Simulation summary

Q: What does r²SCAN+rVV10//rev-vdW-DF2 give for the reaction of adsorbed Ir(CH2CHCH2)(CO)3 with adsorbed O to give adsorbed Ir(CH2CHCH)(CO)3 and adsorbed OH on Ir(211) pre-covered with 7.7 O atoms per nm² (cell cross-section 1.82 nm^2) (remark: the same calculation in rev-vdW-DF2 missed its lab check on clean surfaces' barriers; an adsorbed state may be short-lived; it may split as it lands; only an estimate, as no saddle converged)?
A: The E_TS − E_IS, with the reactants adsorbed separately as the initial state is 0.96 eV.